Calculations on a neutral Pd vacancy (next to 12 Pd) in CaPd7 in Fm-3m (32-atom cell, Pd-rich) with PBEsol yield a defect formation energy of 2.22 eV.
With PET-OMat-S (machine-learned potential), we obtain for the neutral Ba self-interstitial in BaLaTe2 in R3m (28-atom supercell, referenced to the pure elements) a defect formation energy of 2.20 eV.
With HSE06, we obtain for a neutral Ti vacancy (site 2 of 3) in C6Ti5Zr in P-3m1 (48-atom supercell, referenced to the pure elements) (remark: doubtful: it includes the strain energy of another functional's geometry) a defect formation energy of 10.62 eV.
Calculations on a neutral Zn vacancy in Cs2K2Sb2Zn in R-3m (28-atom supercell, referenced to the pure elements) with PET-OMat-S (machine-learned potential) yield a defect formation energy of 1.20 eV.
With r2SCAN+D3(BJ), we obtain for a neutral S-on-Se antisite (site 7 of 7) in ordered InSe0.875S0.125 in P3m1 (48-atom supercell, referenced to the pure elements) a defect formation energy of -0.18 eV.
With mBEEF, we obtain for a neutral W vacancy (site 3 of 3) in N2VW in P3m1 (48-atom supercell, referenced to the pure elements) (remark: doubtful: it includes the strain energy of another functional's geometry) a defect formation energy of -1.43 eV.
With PBEsol, we obtain for a neutral Si-on-Ge antisite (site 1 of 4) in CGeSi in P1 (48-atom supercell, referenced to the pure elements) a defect formation energy of -0.22 eV.
With PBEsol, we obtain for the neutral Zr self-interstitial in NScZr4 in P-1 (36-atom supercell, referenced to the pure elements) a defect formation energy of 2.67 eV.
With r2SCAN, we obtain for a neutral Nb vacancy (site 1 of 2) in C6Nb2Ta3Ti in P1 (24-atom supercell, referenced to the pure elements) a defect formation energy of 4.90 eV.
With r2SCAN, we obtain for a neutral W vacancy in CN2Ta2W in P1 (36-atom supercell, referenced to the pure elements) a defect formation energy of 3.70 eV.
Calculations on a neutral Li vacancy in Cl6LiTiTl2 in R-3 (40-atom supercell, referenced to the pure elements) with PET-OMat-S (machine-learned potential) yield a defect formation energy of 1.60 eV.
With AM05, we obtain for a neutral Ge vacancy in Co4Ge2Hf3Si2 in Immm (33-atom supercell, referenced to the pure elements) (remark: doubtful: it includes the strain energy of another functional's geometry) a defect formation energy of 3.21 eV.
With SevenNet-0 (machine-learned potential), we obtain for a neutral Ca vacancy (7-fold site) in Ca4Cu in P-1 (supercell of 30 atoms, under copper-rich conditions) (remark: doubtful: a label or description may not fit the structure that was computed) a defect formation energy of 0.70 eV.
Calculations on a neutral Ti vacancy (site 1 of 2) in BaS8Ti4 in R-3m (26-atom supercell, referenced to the pure elements) with r2SCAN yield a defect formation energy of 5.82 eV.
With PET-OMat-S (machine-learned potential), we obtain for a neutral Al vacancy (site 1 of 3) in ScAlN2 in Pmm2 (48-atom cell, from the pure elements) a defect formation energy of 6.77 eV.
With r2SCAN+SOC, we obtain for a neutral Sc-on-Sb antisite (site 1 of 3) in Sb3Sc4Se in Pmm2 (32-atom supercell, referenced to the pure elements) (remark: doubtful: it includes the strain energy of another functional's geometry) a defect formation energy of 4.36 eV.